{"formula": "Cl3 Cs2 Tl1", "sg": "Immm", "xc": "LDA", "remark": "doubtful: it includes the strain energy of another functional's geometry", "formation energy [eV/atom]": -1.72}
{"formula": "C₁₈H₁₄N₂S₄", "sg": "P2₁/c", "case": "-1% (100) biaxial strain", "xc": "vdW-DF-C09", "remark": "doubtful", "mean electron effective mass [m_e]": 2.89}